Computed values

According to PET-MAD-S 1.6 (machine-learned potential), Ti4WC2N3 (space group No. 160) has a lowest optical phonon at the zone centre (negative if imaginary) of 76.12 cm⁻¹.

At the PBE level, GeSi2 (space group I-4m2) (+2% uniaxial strain along [001], other dimensions held) shows a lowest optical phonon at the zone centre (negative if imaginary) of 100.3 cm⁻¹.

According to GFN1-xTB (tight binding), In3PAs2 (space group P3m1) (-2% uniaxial strain along [0001]) has a lowest optical phonon at the zone centre (negative if imaginary) of 15.74 cm⁻¹.

According to MACE-MPA-0 (machine-learned potential), Hg6S2Se3Te (space group No. 156) has a lowest optical phonon at the zone centre (negative if imaginary) of 15.34 cm⁻¹.

According to PBEsol, SiGe (space group No. 40) (+1.6% uniaxial strain along [100]) has a lowest optical phonon at the zone centre (negative if imaginary) of 65.72 cm⁻¹.

At the PBE level, diplatinum silicide (Pt2Si) (space group No. 139) (+0.8% biaxial strain in the (110) plane) shows a lowest optical phonon at the zone centre (negative if imaginary) of 122.4 cm⁻¹.

At the PET-OMat-S (machine-learned potential) level, RuNiAg2 (space group P4/mmm) shows a lowest optical phonon at the zone centre (negative if imaginary) of 85.40 cm⁻¹.

At the PW91 level, Si2GeSn (space group P3m1) (+2% biaxial strain in the (0001) plane) shows a lowest optical phonon at the zone centre (negative if imaginary) of 58.00 cm⁻¹.